When Pb3CoNb2O9 in Cm is calculated with DFT-r2SCAN, the magnetic moment per atom is 0.20 μB per atom.

When CaMnO3 in No. 62 (spins alternating (001) planes) is calculated with mBJ, the magnetic moment per atom is 0.00 μB per atom.

We ran DFT-PBE on Y3V8MnGe10 in No. 8 and found that its magnetic moment per atom is 0.09 μB per atom.

In the lab, Fe (bct, I4/mmm) shows a saturation moment per atom of 2.2 μB (40 K, 0.8 nm film on MgO(001), Au capped, polarised neutron reflection). We ran DFT-r2SCAN on Fe in I4/mmm (-1.2% biaxial strain in the (110) plane) and found that its magnetic moment per atom is 0.00 μB per atom.

We ran DFT-PBE on CuCo2O4 spinel (+1.6% biaxial strain in the (001) plane, other dimensions held) and found that its magnetic moment per atom is 0.14 μB per atom.

We ran DFT-PBE on Lu2Co12As7 in No. 174 and found that its magnetic moment per atom is 0.26 μB per atom.

When Fe2Ni3Ga3Ge2 in No. 63 is calculated with DFT-PBE, the magnetic moment per atom is 0.22 μB per atom.

We ran DFT (LDA) on LaMn3Si2 in P6/mmm (spins alternating (0001) planes) and found that its magnetic moment per atom is 0.00 μB per atom.

When Lu2Fe3Co4B3 in No. 191 is calculated with DFT-PBE, the magnetic moment per atom is 0.59 μB per atom.

We ran DFT-HSE06 on NiP2GeSe6 in No. 5 and found that its magnetic moment per atom is 0.20 μB per atom.

Experimentally, unstrained Mn3Ge (D0_22, I4/mmm) has a saturation moment per atom of 0.23 μB (298 K, composition Mn3.4Ge). When Mn3Ge in No. 221 (on the lattice of Ni3Ge) is calculated with DFT-PBE, the magnetic moment per atom is 1.25 μB per atom.

When Fe5Pt3Ni2 in No. 123 (-0.75% uniaxial strain along [100]) is calculated with DFT-PBE, the magnetic moment per atom is 1.63 μB per atom.